AM05 gives TlPbGeO3F (space group P-6m2) a computed band-gap energy of 2.44 eV.
vdW-DF-cx gives rubidium calcium lead bromide (Rb2CaPbBr6) (space group Fm-3m) (cell parameters taken from Cs2CaPbBr6) a computed band-gap energy of 3.72 eV.
PBEsol predicts that CsCdGaP2 (space group C2/m) has a computed band-gap energy of 0.46 eV.
HISS gives calcium cobalt germanide (CaCoGe) (space group Pnma) (at 6 GPa) a computed band-gap energy of 0.00 eV.
GW (G0W0 from PBE) predicts that W4Se5Te3 (space group P3m1) (-1% biaxial strain in the (0001) plane) has a computed band-gap energy of 0.61 eV.
GW (G0W0 from PBEsol) gives lead magnesium sulfide (PbMgS2) (space group P3m1) (at 8 GPa) a computed band-gap energy of 1.47 eV.
HSE06 gives Ba5OSb2Se (space group P4/mmm) a computed band-gap energy of 1.16 eV.
optB88-vdW gives the Ta-Nb-Pd compound Ta2Nb3Pd (space group Cmmm) a computed band-gap energy of 0.00 eV.
OFR2 gives ordered SnS0.4Se0.2Te0.4 (space group C2/m) (cell parameters taken from Pb5S2SeTe2) (remark: doubtful: the gap is so narrow that the bands may be crossed or inverted) a computed band-gap energy of 0.08 eV.
rSCAN predicts that thallium ruthenium oxide (Tl4RuO4) (space group C2/m) has a computed band-gap energy of 0.00 eV.
PBEsol predicts that lanthanum silver titanium oxide (LaAgTiO4) (space group P4/nmm) has a computed band-gap energy of 1.39 eV.
HSE06@PBE gives Al5As2GaP4 (space group Cm) (+2% equibiaxial strain in (001)) a computed band-gap energy of 2.10 eV.